* SnZrS2Se2, sheet, on the lattice of SnPtS2Se2: DFT-r2SCAN mean distance to the nearest neighbour 2.609 Å, height between the outermost atoms 3.294 Å, mean distance from the Zr site to its 6 nearest neighbours 2.649 Å
* rhombohedral CaLa₂FeO₆ (space group R3̄), ε_[0001] = +1%, uniaxial: PET-OMat-S (machine-learned potential) energy relative to the unstrained cell 0.638 meV/atom, uniaxial stress, positive in tension 1.501 GPa